Simulation summary

| compound | symmetry | system | functional | remark | result |
|---|---|---|---|---|---|
| TiNi2Si2 | P4/nmm | (100) surface, 7.1 Å film | WC | - | computed band gap 0.00 eV |
| Sr2GdRuO6 | P21/c | neutral Ru vacancy, 40-atom cell, from the pure elements | SevenNet-l3i5+D3(BJ) (machine-learned potential) | not the ground state | defect formation energy 8.42 eV |
| Al2Pt3Sc | P63/mmc | - | HSE12s | - | density of states within about 0.4 eV of the Fermi level 0.207 states/eV per atom |
| La4Te7 | Cmm2 | - | hybrid DFT (HSE06) | - | density of states within about 0.4 eV of the Fermi level 0.126 states/eV per atom |
| Ag2MnCr2S6 | C2/m | (110) surface, 10.1 Å film | HLE16 | - | electron affinity 6.42 eV |
| cubic Laves phase Cr2Ta | - | iridium incorporated on the chromium sublattice, sublattice concentration 1/16 | DFT (r2SCAN) | - | substitution energy -0.92 eV |
| Au5PdCa6 | C2/m | barium incorporated on the calcium sublattice (next to 6 Au and 2 Pd), sublattice concentration 1/18 | hybrid DFT (HSE06) | doubtful: it includes the strain energy of another functional's geometry | substitution energy 0.45 eV |
| ZnFe4Ti | F-43m | - | DFT (LDA) | doubtful | density of states within about 0.4 eV of the Fermi level 0.886 states/eV per atom; spin polarisation near the Fermi level -18.60 %; largest spin moment on one atom 1.904 μB |
| Ag2Te3 | Immm | (001) face, 9.9 Å thick film | hybrid DFT (HSE06) | doubtful: it includes the strain energy of another functional's geometry | surface energy 0.14 J/m² |
| RuNb5 | P4/mmm | (110) face, 9.1 Å thick film | r²SCAN+D3(BJ) | - | surface energy 2.89 J/m² |
| Pd3Te | I-4 | - | DFT (PBEsol) | - | density of states within about 0.4 eV of the Fermi level 0.433 states/eV per atom; shear modulus (Hill average) 10.00 GPa; Young's modulus (Hill average) 29.36 GPa; elastic constant C11 166.8 GPa; elastic constant C12 143.9 GPa; elastic constant C13 142.3 GPa |
| MoNb5 | P4/mmm | (110) face, 6.9 Å thick film | hybrid DFT (HSE06) | doubtful: it includes the strain energy of another functional's geometry | surface energy 2.49 J/m² |
| Zn2Au2MgSr | P-3m1 | (11-20) face, 4.5 Å thick film | DFT (PBEsol) | - | work function 3.81 eV |
| WHfSi | Pnma | neutral vacant tungsten site, 24-atom cell, chemical potentials of the pure elements | hybrid DFT (HSE06) | doubtful: it includes the strain energy of another functional's geometry | defect formation energy 2.40 eV |
| Na5CuO2Te | P4/mmm | neutral Cu interstitial, 36-atom cell | mBEEF | - | net spin moment of the cell 1 μB; largest spin moment on one atom 0.189 μB |
| AuLi5O4 | C2/m | sulfur incorporated on the oxygen sublattice, sublattice concentration 1/16 | BEEF-vdW | doubtful: it includes the strain energy of another functional's geometry | substitution energy 2.39 eV |
| InTi3 | Pm-3n | magnesium incorporated on the indium sublattice, sublattice concentration 1/8 | PET-OMat-S (machine-learned potential) | - | substitution energy 1.38 eV |
| CuPt4 | C2/m | - | hybrid DFT (HSE06) | doubtful: the average over energy may be far from the value at the Fermi level itself, and can even change the other way | density of states within about 0.4 eV of the Fermi level 0.653 states/eV per atom |
| Co2CrS4 | P-42m | - | DFT (LDA) | doubtful | energy of formation -0.62 eV per atom |
| NiFeSr2O6 | Fm-3m | copper incorporated on the iron sublattice, sublattice concentration 1/4 | DFT (r2SCAN) | doubtful | spin polarisation near the Fermi level -18.74 %; net spin moment of the cell 13.12 μB |
| 1T-hafnium ditelluride | P-3m1 | tungsten incorporated on the hafnium sublattice, sublattice concentration 1/9 | DFT (LDA) | doubtful: it includes the strain energy of another functional's geometry | substitution energy 3.09 eV |
| ZnO | Pbca | neutral Zn interstitial, 32-atom cell | DFT (r2SCAN) | - | largest shift of a host atom 1.031 Å |
| Ta5C2N3 | Cm | niobium incorporated on the tantalum sublattice (site 5 of 5), sublattice concentration 1/15 | DFT (r2SCAN) | - | substitution energy 0.03 eV |
| Sc4CSe2S | I-4m2 | - | BEEF-vdW | - | energy of formation -1.40 eV per atom |